DFT results

According to r2SCAN+rVV10, the initially bare AlN(10-10) surface at HBr coverage of 1.1 nm⁻² (0.93 nm^2 surface supercell) (remark: from a provisional projection) has a mean ICOHP of the intact Al–N back bonds before modification, for surface Al bonded to 1 Br of the added atoms of -6.41 eV and an avg. ICOHP (Al–N back bonds, intact), after modification, surface Al bound to 1 added Br of -5.30 eV.
At the r2SCAN+rVV10 level, Cl/β-Si3N4(10-10) (13.6 adatoms per nm² on the initially bare surface) (1.32 nm^2 surface supercell) (remark: a rebuilt layer, which a real surface needn't reach; from a provisional projection) shows a mean ICOHP in the unmodified structure for the back bonds to N that remain intact when surface Si binds 3 added Cl and is lifted of -10.51 eV and a ⟨ICOHP⟩ of intact Si–N back bonds after modification (lifted surface Si carrying 3 added Cl) of -7.49 eV.